DFT results

| compound | space group | system | functional | result |
|---|---|---|---|---|
| Ca₃Mg₄Ge₄ | No. 12 | Sb(Ge) (6-fold site), substitution level 1/12 | optPBE-vdW | D(E) averaged from about 0.4 eV below to about 0.4 eV above E_F 0.185 states/eV per atom |
| Ta₂NbP₃ | No. 155 | (101̄0) facet, 8.2-Å-thick slab | r2SCAN | average distance from each atom to its closest neighbor 2.484 angstrom; slab thickness between the outermost nuclei 6.808 angstrom; min. internuclear distance 2.445 angstrom |
| Ni₄Zn | - | slab cut parallel to the (110) plane, approximately 12 Å thick, {210} in cubic notation | HSE06 | D(E) averaged from about 0.2 eV below to about 0.2 eV above E_F 0.276 states/eV per atom; electron spin polarization in an energy window around E_F -3.45 %; largest single-site spin moment (m_max) 0.976 Bohr magnetons |
| BaPd₆Si₄ | No. 187 | - | r2SCAN | D(E) averaged from about 0.4 eV below to about 0.4 eV above E_F 0.384 states/eV per atom |